{"formula": "ordered CsSe0.5S0.5", "sg": "Imm2, No. 44", "xc": "r2SCAN", "net moment [μB/atom]": 0.00}
{"formula": "PtSc", "sg": "Pnma, No. 62", "xc": "r2SCAN", "net moment [μB/atom]": 0.00}
{"formula": "Cl2Cs4S", "sg": "I4_1/amd, No. 141", "xc": "r²SCAN+rVV10", "net moment [μB/atom]": 0.00}
{"formula": "AsIn4Te3", "sg": "I4/mmm, No. 139", "xc": "r2SCAN", "net moment [μB/atom]": 0.00}